First-principles data

When the reaction SiCl3* + H* → SiCl2* + HCl(g) (elimination from an adsorbed fragment; the group's Cl leaves with the other site's H, and its Si atom bonds to that site) at neighbouring atoms of two dimers in one row (Ge-SiCl3 and Ge-H) on Si(001)-(2×1):H surface, apart from the reacting sites (surface supercell of 2.36 nm²) is calculated with r2SCAN+rVV10, the interatomic distance of the newly created Si-Ge bond in the reaction product is 2.45 Å.